{"formula": "Fe3Al", "sg": "Fm-3m", "xc": "r²SCAN", "remark": "doubtful", "atomic volume [A^3/atom]": 12}
{"formula": "rhombohedral TaBiBa₂O₆", "case": "6 GPa", "xc": "CHGNet 0.3.0 (machine-learned potential)", "atomic volume [A^3/atom]": 16}
{"formula": "ZnHgSSe", "sg": "P6₃mc, #186", "xc": "MACE-MPA-0 (machine-learned potential)", "formation energy from the elements [eV per atom]": -0.4}
{"formula": "Al₂NiCo", "sg": "P4/mmm, #123", "xc": "GAM", "density of states within about 0.2 eV of the Fermi energy [states/eV per atom]": 0.643, "mean magnitude of the group velocity on the Fermi surface [10⁵ m/s]": 3.345}
{"formula": "YTiVIr2", "sg": "I-4m2", "case": "on the lattice of YTiNbIr2", "xc": "HSE03", "calculated electronic band gap [eV]": 0.0}
{"formula": "Rh₂YP₂", "sg": "P4/nmm, #129", "xc": "SevenNet-l3i5 (machine-learned potential)", "remark": "without LO-TO splitting", "highest-frequency Γ mode without LO–TO splitting [cm⁻¹]": 373}
{"formula": "monoclinic barium bismuthate", "sg": "C2/m, #12", "case": "under uniaxial strain of +1.5% in the [001] direction", "xc": "PET-OMat-S (machine-learned potential)", "strain energy [meV atom⁻¹]": 1.571, "σ_uniaxial (tensile > 0) [GPa]": 2.017}
{"formula": "HfSrGe₂O₆", "sg": "F4̄3m, #216", "xc": "GGA-PBEsol", "calculated min. direct gap [eV]": 2.380}
{"formula": "PbPt₇", "sg": "Fm3̄m, #225", "case": "fixed Pt₇Ge cell", "xc": "PET-OMAD-S (machine-learned potential)", "incompressibility [GPa]": 326}
{"formula": "LiNaK₄B₂P₄", "sg": "Cm, #8", "case": "3 GPa", "xc": "PET-OMAD-S (machine-learned potential)", "atomic volume [A^3/atom]": 23}
{"formula": "NbRu2Ni3Al4", "sg": "P4mm", "xc": "LDA", "remark": "doubtful: it includes the strain energy of another functional's geometry", "formation energy from the elements [eV per atom]": -0.6}
{"formula": "PdIrFe₄Ge₂", "sg": "P4̄m2, #115", "xc": "HSE", "remark": "doubtful: it relaxed to a cell whose proportions differ from the given one's by over 8%", "density of states within about 0.2 eV of the Fermi energy [states/eV per atom]": 0.313, "spin polarisation near the Fermi level [%]": -7.86, "maximum site-projected spin moment [Bohr magnetons]": 3.246}